DFT results

crystal, case, theory, remark, result
"SiOCH model surface of methylated a-SiO2 (2.8 Si-CH3/nm², 1.4 OH/nm²)", "GeH4 adsorbed, 1.45 nm² slab cell, gas phase at 10 Pa", transition-state theory on HSE06-D3(BJ)//r²SCAN+rVV10, not checked against measurements; one patch of a glass that a learned potential made; the slab may have a lower form, "common logarithm of the fraction of sites occupied by the intact molecule at equilibrium at 250 °C, disregarding reactions -6.6"
clean Ru(0001) surface, "MoO2Cl2 adsorbed on a full inhibitor layer of (dimethylamino)trimethylsilane (bound by SiMe3(NMe2) → SiC5H14N* + ½ H2; 1.9 per nm²), less one molecule per cell,, 1.57 nm² slab cell, gas phase at 10 Pa", transition-state theory on optB88-vdW//r²SCAN+rVV10, not checked against measurements; with estimated vibrations, "common logarithm of the fraction of sites occupied by the intact molecule at equilibrium at 400 °C, disregarding reactions 0.0"
amorphous Si3N4 with surface densities of 4.3 NH2 and 4.3 NH per nm², "MoO2Cl2 adsorbed on a full inhibitor layer of benzoic acid (bound by PhCOOH + NH2* → C7H5O2* + NH3; 4.3 per nm²), 1.16 nm² slab cell, gas phase at 10 Pa", transition-state theory on r²SCAN+rVV10, not checked against measurements; one patch of a glass that a learned potential made; the slab has a lower form; with estimated vibrations, "common logarithm of the fraction of sites occupied by the intact molecule at equilibrium at 400 °C, disregarding reactions -10.2"
clean W(110) surface, "MoCl5 adsorbed on a full inhibitor layer of butanoic acid (bound by nPrCOOH → C4H7O* + O* + ½ H2; 4.0 per nm²), less one molecule per cell,, 1.48 nm² slab cell, gas phase at 10 Pa", transition-state theory on rev-vdW-DF2//r²SCAN+rVV10, not checked against measurements; with estimated vibrations, "common logarithm of the fraction of sites occupied by the intact molecule at equilibrium at 400 °C, disregarding reactions 0.0"
amorphous Al2O3 surface with an OH density of 7.2 nm⁻², "bis(cyclopentadienyl)dihydridomolybdenum adsorbed on a full inhibitor layer of aniline (bound by aniline + OH* → C6H6N* + H2O; 4.5 per nm²), 1.11 nm² slab cell, gas phase at 10 Pa", transition-state theory on r²SCAN+rVV10, not checked against measurements; one patch of a glass that a learned potential made; the slab has a lower form; with estimated vibrations, "common logarithm of the fraction of sites occupied by the intact molecule at equilibrium at 250 °C, disregarding reactions -9.1"
"TiN(111), with a full layer of F in the places of the next N", "MoF6 adsorbed, 0.93 nm² cell, gas at 10 Pa", transition-state theory on optB88-vdW//r²SCAN+rVV10, not checked against measurements; includes a rearrangement of the surface, "common logarithm of the fraction of sites occupied by the intact molecule at equilibrium at 250 °C, disregarding reactions 0.0"